Simulation summary

When the neutral Ni self-interstitial (Ni_i) in Ni5Ge3 in P63/mcm, No. 193 (cell size N_atoms = 32) is calculated with HSE06 hybrid DFT, the mean density of states in a window of roughly ±0.4 eV centred on E_F is 0.298 states/eV per atom.
We ran r2SCAN meta-GGA on the neutral Pt self-interstitial (Pt_i) in Sc2Pt4ZnSi3 in P-4m2, No. 115 (cell size N_atoms = 30) and found that its mean density of states in a window of roughly ±0.4 eV centred on E_F is 0.528 states/eV per atom.
We ran DFT (PBEsol) on a neutral Cr vacancy (VCr) in TaMo2CrN2 in P4mm, No. 99 (cell size N_atoms = 24) and found that its mean density of states in a window of roughly ±0.4 eV centred on E_F is 0.575 states/eV per atom, its spin polarization near the Fermi level is 8.76 %, its M_tot per cell is 4.278 Bohr magnetons and its maximum atom-resolved spin moment is 1.718 Bohr magnetons.
When a substitutional Cu impurity at the vanadium site (Cu_V) in B2 VRu (dopant: Cu, 12.5%) is calculated with HSE06 hybrid DFT, the mean density of states in a window of roughly ±0.4 eV centred on E_F is 0.832 states/eV per atom.
When the neutral N interstitial (N_i) in Ta3MoS6Se2 in Imm2, No. 44 (cell size N_atoms = 24) is calculated with DFT-LDA, the mean density of states in a window of roughly ±0.4 eV centred on E_F is 0.368 states/eV per atom.
We ran DFT (PBEsol) on a substitutional S impurity at the O site (SO) (site 2 of 2) in Ba2CaRuO6 in I4/m, No. 87 (1 out of 18) (remark: not the ground state; doubtful) and found that its mean density of states in a window of roughly ±0.4 eV centred on E_F is 0.412 states/eV per atom, its spin polarization near the Fermi level is 24.18 %, its M_tot per cell is 2.457 Bohr magnetons and its maximum atom-resolved spin moment is 1.030 Bohr magnetons.
We ran r2SCAN meta-GGA on Fe6Ni8AlGa in Cmmm, No. 65 and found that its mean density of states in a window of roughly ±0.4 eV centred on E_F is 0.599 states/eV per atom, its spin polarization near the Fermi level is -47.89 %, its G_Hill is 81.17 GPa, its polycrystalline Young's modulus (Hill) is 212.5 GPa, its maximum atom-resolved spin moment is 3.044 Bohr magnetons and its ΔH_mix relative to Fe3Ni4Ga (I4/mmm) and Fe3Ni4Al (I4/mmm) is 0.740 meV/atom.
When a substitutional Si impurity at the Ge site (SiGe) in Zr2Fe3Ge in P63/mmc, No. 194 (1 out of 6) is calculated with WC, the mean density of states in a window of roughly ±0.4 eV centred on E_F is 0.686 states/eV per atom, the spin polarization near the Fermi level is -7.91 %, the M_tot per cell is 24.24 Bohr magnetons and the maximum atom-resolved spin moment is 1.690 Bohr magnetons.
We ran r2SCAN+D3(BJ) on Y substituting for Zr in ZrTe2 in P63mc (25% Y) and found that its mean density of states in a window of roughly ±0.4 eV centred on E_F is 0.328 states/eV per atom.
We ran DFT (PBEsol) on a substitutional Pb impurity at the As site (PbAs) (9-fold site) in YRu6As4 in P-6m2, No. 187 (1 out of 12) and found that its mean density of states in a window of roughly ±0.4 eV centred on E_F is 0.618 states/eV per atom.
We ran DFT (PBEsol) on a neutral Rh-on-P antisite (RhP) (next to 3 Hf and 6 Rh) in HfRhP in P31m, No. 157 (cell size N_atoms = 27) and found that its mean density of states in a window of roughly ±0.4 eV centred on E_F is 0.563 states/eV per atom.
When a substitutional Fe impurity at the Ni site (FeNi) in Ti4Ni2O in Fd-3m, No. 227 (1 out of 8) is calculated with r2SCAN+rVV10, the mean density of states in a window of roughly ±0.4 eV centred on E_F is 0.787 states/eV per atom, the spin polarization near the Fermi level is 19.88 %, the M_tot per cell is 8.528 Bohr magnetons and the maximum atom-resolved spin moment is 1.958 Bohr magnetons.
We ran HSE06 hybrid DFT on a substitutional Se impurity at the Cl site (SeCl) (3-fold site) in K4W2OCl10 in Fmmm, No. 69 (1 out of 20) (remark: doubtful: the cells may differ in a second way, such as a distortion that only some of them made, so their differences needn't come from the stated change) and found that its mean density of states in a window of roughly ±0.4 eV centred on E_F is 0.237 states/eV per atom.
We ran r2SCAN+rVV10 on In substituting for Pd in SrPdAgGe2 in I-4m2 (1 in 5) and found that its mean density of states in a window of roughly ±0.4 eV centred on E_F is 0.375 states/eV per atom.
When W2Mo4AlGa in Pmmm, No. 47 is calculated with DFT (PBEsol), the mean density of states in a window of roughly ±0.4 eV centred on E_F is 0.416 states/eV per atom, the G_Hill is 135.3 GPa, the polycrystalline Young's modulus (Hill) is 344.6 GPa, the highest phonon frequency at q = 0 for the cell used in the calculation is 355.9 cm^-1, the ΔH_mix relative to WMo2Al (P42/mmc) and WMo2Ga (P42/mmc) is -0.715 meV/atom and the ν_VRH is 0.274.
We ran r2SCAN meta-GGA on a neutral La-on-Y antisite in La3YGa4 in P4/mmm (32-atom cell) and found that its mean density of states in a window of roughly ±0.4 eV centred on E_F is 0.542 states/eV per atom.
When a bismuth dopant on an aluminum site in 2H Cu3Al martensite (1/8 substitution) is calculated with MS-B86bl, the mean density of states in a window of roughly ±0.4 eV centred on E_F is 0.300 states/eV per atom.
When Zr2TiMo3N6 in P312 is calculated with DFT (PBEsol), the mean density of states in a window of roughly ±0.4 eV centred on E_F is 0.337 states/eV per atom.
We ran BEEF-vdW on a neutral Ge vacancy (VGe) in La2Rh3Ge in P63/mmc, No. 194 (cell size N_atoms = 36) and found that its mean density of states in a window of roughly ±0.4 eV centred on E_F is 0.645 states/eV per atom.
We ran DFT (PBEsol) on a substitutional Ga impurity at the Al site (GaAl) (site 2 of 3) in La2Ir3CuAl4 in C222, No. 21 (1 out of 12) and found that its mean density of states in a window of roughly ±0.4 eV centred on E_F is 0.635 states/eV per atom.
We ran r2SCAN+D3(BJ) on the neutral O self-interstitial (O_i) in Cu6BiO8 in Fm-3m, No. 225 (cell size N_atoms = 30) and found that its mean density of states in a window of roughly ±0.4 eV centred on E_F is 0.587 states/eV per atom.
When AlB2-type TaB2 is calculated with HSE06 hybrid DFT, the mean density of states in a window of roughly ±0.4 eV centred on E_F is 0.288 states/eV per atom.
When a neutral Fe-on-Zr antisite (FeZr) in Zr3FeAl3Si2 in P31m, No. 157 (cell size N_atoms = 27) is calculated with HSE06 hybrid DFT (remark: doubtful: the cells may be in different spin or electronic states, so their differences needn't come from the stated change), the mean density of states in a window of roughly ±0.4 eV centred on E_F is 0.341 states/eV per atom, the spin polarization near the Fermi level is 7.48 % and the M_tot per cell is 7.209 Bohr magnetons.
When Ag3Sn in Cmcm is calculated with r2SCAN+SOC (remark: doubtful), the mean density of states in a window of roughly ±0.4 eV centred on E_F is 0.289 states/eV per atom.
We ran r2SCAN meta-GGA on a neutral Rh-on-Zr antisite (RhZr) in ZrIrRhIn in I-4m2, No. 119 (cell size N_atoms = 32) and found that its mean density of states in a window of roughly ±0.4 eV centred on E_F is 0.338 states/eV per atom.
When a neutral Tb vacancy in TbCuSi in P63/mmc (24-atom cell) is calculated with r2SCAN meta-GGA, the mean density of states in a window of roughly ±0.4 eV centred on E_F is 0.576 states/eV per atom, the spin polarization near the Fermi level is -28.61 %, the M_tot per cell is 43.1 Bohr magnetons and the maximum atom-resolved spin moment is 5.898 Bohr magnetons.
When a neutral Ta vacancy (VTa) (site 2 of 2) in Ta3PbS6 in P63/mcm, No. 193 (cell size N_atoms = 40) is calculated with DFT (PBEsol), the mean density of states in a window of roughly ±0.4 eV centred on E_F is 0.340 states/eV per atom.
When Sb substituting for Al in theta-Al2Cu in I4/mcm (25% Sb) is calculated with DFT (PBEsol), the mean density of states in a window of roughly ±0.4 eV centred on E_F is 0.318 states/eV per atom.
We ran r2SCAN+D4 on BaLaTe2 in P4/mmm, No. 123 and found that its mean density of states in a window of roughly ±0.4 eV centred on E_F is 0.546 states/eV per atom.
We ran HSE06 hybrid DFT on a neutral Rh vacancy in Ba8Rh3Ag in R-3m (24-atom cell) and found that its mean density of states in a window of roughly ±0.4 eV centred on E_F is 0.579 states/eV per atom.
We ran HISS on a neutral In vacancy (VIn) in AuIn2Sn2Sb in R-3m, No. 166 (cell size N_atoms = 24) (remark: doubtful) and found that its mean density of states in a window of roughly ±0.4 eV centred on E_F is 0.397 states/eV per atom.
We ran DFT-LDA on a neutral Ga vacancy (VGa) (8-fold site) in AgGa6 in P4/mmm, No. 123 (cell size N_atoms = 28) and found that its mean density of states in a window of roughly ±0.4 eV centred on E_F is 0.388 states/eV per atom.